Calculated properties

short-circuited W(110)/Hf0.5Zr0.5O2(001)/W(110) capacitor with a polar Pca2_1 film, 8-cation-layer monodomain film, cation-ordered, sharp interfaces, bcc W electrodes strained to the film lattice, 1/2 excess O per terminal cation at the top interface, P referenced to cubic fluorite and directed away from the top electrode by PBEsol on r²SCAN+rVV10 geometries (remark: not checked against measurements; includes any change in the interface's reconstruction) → formation energy of the O-rich interface from the stoichiometric one, referenced to O2 at 0 K without correction -3.88 eV per O added